Calculated properties

compound; space group; system; functional; remark; energy relative to its best terrace site [eV]
Pt; Fm-3m; adsorbed atomic H on the (111) surface, unreconstructed, with the B step (close-packed, with a triangular microfacet), on the vicinal (332) surface with terraces 12.8 Å wide, one H per 8.3 Å of step, with H in the terrace's middle, in an fcc hollow, bonded to 3 Pt of the terrace; RPBE on rescaled PBEsol geometries; "not checked against measurements; a single point with large forces left, so relaxing it would change the energy"; 0.07
Cu; Fm-3m; adsorbed atomic H on the (111) surface, unreconstructed, with the B step (close-packed, with a triangular microfacet), on the vicinal (332) surface with terraces 11.7 Å wide, one H per 7.6 Å of step, with H in the terrace's middle, bonded to 2 Cu of the terrace; r2SCAN+rVV10 on rescaled PBEsol geometries; "not checked against measurements; sensitive to the k-mesh"; 0.14
Ru; P63/mmc; adsorbed atomic Cl on the (0001) surface, unreconstructed, with the B step (close-packed, with a triangular microfacet), on the vicinal (01-19) surface with terraces 10.5 Å wide on average, between A and B steps in turn, one Cl per 8.1 Å of step, with Cl in the terrace's middle, in an hcp hollow, bonded to 3 Ru of the terrace; PBEsol; not checked against measurements; 0.09
Ag; Fm-3m; adsorbed atomic S on the (111) surface, unreconstructed, with the A step (close-packed, with a square microfacet), on the vicinal (557) surface with terraces 14.1 Å wide, one S per 8.6 Å of step, with S at the step, bonded to 2 Ag of the step's edge and 2 Ag of the step's foot; r2SCAN+rVV10 on rescaled PBEsol geometries; "not checked against measurements; sensitive to the k-mesh"; -0.31